Q: What does TASK on r²SCAN geometries give for bulk CdTe (F-43m) in which 1.56% of the cadmium sites are occupied by sodium (impurity density 2.3×10²⁰ cm⁻³) (neutral dopant repeated periodically, cell clamped at the dopant-free r2SCAN+rVV10 lattice, SO coupling ignored) (remark: the same calculation in HSE06 missed its lab check)?
A: The calculated ΔE$_g$ (undoped host, same hole density, jellium background) is 0.008 eV, the shift of the absorption edge to higher energy in the dopant-free host with the same number of holes in jellium is 0.169 eV, the optical mass of the pristine host at the same hole density with compensating jellium is 0.605 mₑ and the bare plasma frequency ω$_p$ of the pristine host at equal hole density in a uniform neutralising background is 0.718 eV.

Task: estimate the LAK on r²SCAN geometries result for cubic SrTiO$_3$ (Pm-3m) doped with Cl on 4.17% of the O sites (2.1×10²¹ cm⁻³) (non-SOC calculation, ordered array of neutral impurities, host at its undoped r2SCAN lattice constants) (remark: the same calculation in HSE06 missed its lab check; forms that distort the whole host were lower).
Answer: calculated host band gap change from the same number of free electrons alone (jellium countercharge, no dopant atoms) 0.181 eV, electron effective mass from the plasma frequency (undoped host in jellium, same n) 0.824 mₑ and bare free-carrier plasmon energy of the impurity-free host with the same number of added electrons in jellium 1.87 eV